Within dielectric-dependent range-separated hybrid r²SCAN, an adatom of H on free-standing monolayer BiOCl (remark: the same atoms are lower as another defect; such values missed their lab check) is found to have an acceptor level (0/1-) above Ev of 2.45 eV, an acceptor level (0/1-) below Ec of 2.48 eV and a (0/-1) transition level referenced to vacuum of -6.35 eV. Within HSE06, interstitial Co in B-Nb2O5 [C2/c] (with the pure elements as reservoirs) (remark: a lower state may be missing; an unsure finite-size correction; a hybrid suits this metal reservoir poorly; not checked against measurements) is found to have a formation energy at the VBM for charge state +7 of -10.13 eV. Within DD-PBE0, interstitial Cl in amorphous InGaZnO4 of low density (4.75 g/cm³) (at a site where it rests at charge -1 as a chloride ion, with Cl bonded to Zn at 2.36 Å, In at 2.50 Å, Fermi level at the conduction band minimum, against ½Cl2) (remark: a learned potential made the glass; not checked against measurements; one site in one model) is found to have a defect formation energy E^f[X^q] for q = -1 of -3.31 eV. Within r²SCAN on r²SCAN+rVV10 geometries, an O atom (bonded to 2 Si of the surface) of reacted MoOCl4 (split into Cl4Mo (on H) and O (on Si)) on Si(100)-(2×1), with one H on each dimer atom (coverage 0.85 per nm²) (remark: other products may be lower) is found to have an initial-state Bader charge of O (no core hole) of -1.63 e, a Bader charge on core-ionised O, counting the hole's positive charge of -0.95 e and a number of electrons gained by the adsorbate on core-hole formation from Bader analysis, which overestimates the charge transfer of 0.23. Within PBEsol on HSE06 geometries, a Li-on-Ga substitution neighboring a Ca-on-Ga substitution in GaN (charge -2, spin 1/2, about Cs symmetry, nucleus: N with 4 Ga at 1.93 to 1.97 Å, 2.91 Å from the atom with the most spin, mean of 2 alike) is found to have an isotropic part of the nitrogen-14 hyperfine tensor of 2.09 MHz, a dipolar hyperfine coupling T of ¹⁴N (A∥ = A_iso + 2T) of 2.04 MHz, a CQ(¹⁴N) of 0.26 MHz and a Voronoi spin population of the atom of 0.037 electrons. Within r²SCAN+rVV10, an undercoordinated Ge atom (three bonds to Si, one dangling bond) near the boundary between SiO2 and the (001) surface of relaxed Si0.75Ge0.25 (0.5 Å into the Si0.75Ge0.25 from interface 2, total charge 0, reaction: Ge• + HF → Ge-F + H) (remark: one path at one site in one model; the released atom ends up bonded, not free; not checked against measurements) is found to have an IS energy referenced to the separated reactants, neutral dangling bond and gas-phase HF of -0.32 eV and a transition-state energy, ETS, with the bare neutral dangling bond and HF in the gas phase as the energy zero of 0.94 eV. The recoil ejection of HCl from the surface of monoclinic HfO2(-111) with a hydroxylated surface of 2.3 μ1-OH and 2.3 bridging OH per nm², onto which 6.1 HCl per nm² were added (kick along the outward normal to the group HCl as a whole, which has no covalent bonds to the surface and whose Cl is outermost, 1.31 nm² cell at 0 K, one trajectory after a recoil of 0.3374 eV) was studied in r²SCAN molecular dynamics, where its force pulling the HCl fragment back toward the surface at 40.3 fs equals 0.19 eV/Å, its force pulling the HCl fragment back toward the surface at 85.3 fs equals 0.16 eV/Å and its force pulling the HCl fragment back toward the surface at 142.3 fs equals 0.11 eV/Å. Interstitial Al in Zn4SeS3 [P-43m] (an ordered alloy) was studied in HSE06, where its Al–S nearest-neighbour bond length for charge +3 equals 2.25 angstrom and its Al–S nearest-neighbour bond length for charge -1 equals 2.22 angstrom. Within HSE06 (relaxed in HSE06), one H atom captured in an O vacancy in a-InGaSnO_x (In:Ga:Sn = 1:1:1) (remark: a learned potential made the glass; not checked against measurements; the RPA puts such levels lower in energy; some of its traps are shallow in r2SCAN, and may ionise in a larger cell; at some sites another trap is over 1 eV lower) is found to have a std. dev. of the charge-state transition level ε(+1/-1) over sites of 0.25 eV and a std. dev. of ε(+1/-1) across sites, each charge state taken after any hop to lower energy of 0.34 eV. An O atom (bonded to 3 Ga; 3.42 Å from the defect) at interstitial H (charge -1; as a hydroxyl; nearest metals Ga at 2.3 Å, Ga at 2.5 Å, Ga at 2.6 Å, Ga at 2.7 Å and Ga at 2.9 Å) in amorphous oxide of In and Ga in the atomic ratio 1:5 was studied in r2SCAN (remark: such values missed their lab check; a learned potential made the glass; metals trap two of the electrons, and in HSE06 such forms are almost never as stable as charge +1; includes a lasting rearrangement of the glass), where its NQCC C_Q for ¹⁷O equals 5.91 MHz and its quadrupole asymmetry parameter η equals 0.28. the gas-phase reaction Zr(OtBu)4 + H2O → Zr(OH)(OtBu)3 + tBuOH was studied in transition-state theory on ωB97M(2)//PBE0-D3(BJ) (remark: not checked against measurements; the saddle lies below the separated products; the reactants first form a complex; the barrier from the reactants' complex may be much higher), where its decadic logarithm of the rate per molecule (s⁻¹) at T = 200 °C with 100 Pa of the co-reactant equals 0.6, its decadic logarithm of the rate per molecule (s⁻¹) at T = 300 °C with 100 Pa of the co-reactant equals 0.6 and its decadic logarithm of the rate per molecule (s⁻¹) at T = 400 °C with 100 Pa of the co-reactant equals 0.5. the reaction Ti(CH3)2(Cp)* → Ti(CH3)2* + (Cp)* on N/Ti-terminated TiN(100) was studied in r²SCAN+rVV10//rev-vdW-DF2 (remark: the same calculation in rev-vdW-DF2 missed its lab check; the saddle has no imaginary mode on a rigid slab), where its ETS − EIS, with the adsorbed reactant as initial state equals 1.75 eV. The etch step (*Ge)2(*GeH)Si(OH) + H2O(g) + H2O(g) → (*Ge)(*GeH)Si(OH)2 + *GeH + H2O(g) (H2O breaking the Si-Ge back bond, with a second H2O as the proton's relay) on Si0.5Ge0.5(100) surface with OH on the Si atom and H on the Ge atom of every dimer, on alternating sides of the dimer row (at the Si that starts bonded to O at 1.66, Ge at 2.39, Ge at 2.39 and Ge at 2.46 Å, whose 2.39 Å bond breaks, 1.22 nm² cell) was studied in r²SCAN+rVV10 (remark: its k-points omit Γ, so the gap may be too wide; one random arrangement of the alloy), where its vacuum-referenced highest occupied eigenvalue of the slab prior to the step equals -4.73 eV, its slab LUMO energy vs. vacuum before the reaction step equals -3.24 eV and its slab HOMO energy vs. vacuum after reaction, with any gas-phase product removed equals -4.64 eV. Within ωB97X-D3(BJ), the gas-phase oxidative addition Cu(acac) + CH4 → CuH(acac)(CH3) (acac: acetylacetonate) is found to have a Hirshfeld charge q_Cu in reactant 1 of 0.41 e, a r(C-H) for the reacting bond of reactant 2 of 1.10 angstrom, a C-H Mayer BO (reacting bond, reactant 2) of 1.00 and a Hirshfeld charge on C in the second reactant of -0.17 e. atomic Al adsorbed on Al-terminated γ-TiAl(110) precovered with 17.5 Al per nm² (1.37 nm² cell) was studied in RPBE//rev-vdW-DF2 (remark: the same calculation in rev-vdW-DF2 missed its lab check on clean surfaces), where its formation energy relative to Al(s) equals 0.17 eV and its adsorption energy penalty vs. the clean surface (positive = weaker binding) equals -0.13 eV. H at a vacancy trap on the B sublattice of NbB2 [No. 191] (H next to 1 B) was studied in r2SCAN (remark: the real crystal is probably full of vacancies, unlike this ideal one), where its H vibrational energy ħω (lowest of three modes, frozen host lattice) equals 97 meV, its second-lowest of the three local vibrational mode energies of H (host atoms fixed) equals 139 meV and its vibrational quantum hν of H in a rigid host (stiffest of three modes) equals 186 meV.